- CaNi₈ in I4/mmm, neutral N at an interstitial site, simulation box of 27 atoms: HSE06 hybrid DFT net spin moment of the cell 16.7 μB, largest spin moment on one atom 0.936 μB